Zn substituting for Al near the a-Al2O3/a-InGaZnO4 interface, 5-coordinated site (all O) in amorphous Al2O3, 4.9 Å away from interface 2 by HISS (remark: one site in one model; the same calculation in HSE06 missed its lab check) -> (0/-1) charge transition level above the a-InGaZnO4 VBM 1.79 eV
Ga substituting for Hf near the a-HfO2/a-InGaZnO4 interface, 6-coordinated site (all O) in amorphous HfO2, 1.7 Å away from interface 2 by HISS (remark: one site in one model; a metastable level in HSE06; the same calculation in HSE06 missed its lab check) -> (0/-1) charge transition level above the a-InGaZnO4 VBM 1.98 eV